First-principles data

C4 Ca1 N4 S4 Sn1 (C2), keeping the CaPbC4N4S4 lattice / HSE06 / calculated energy band gap 3.51 eV